Computed values

| compound | theory | remark | height of the Sb atom above the sheet's outer atomic plane (charge +1) [Å] | Bader charge of the Sb atom (charge +1) [e] | net spin moment (charge 0) [μB] | distance from the Sb atom to its nearest neighbour, S (charge 0) [Å] | height of the Sb atom above the sheet's outer atomic plane (charge 0) [Å] | Bader charge of the Sb atom (charge 0) [e] |
|---|---|---|---|---|---|---|---|---|
| an adatom of Sb on free-standing monolayer 1T-HfS2 | HSE | such sites, shapes and spins missed their lab check | 2.44 | 0.62 | 1 | 2.44 | 1.89 | 0.33 |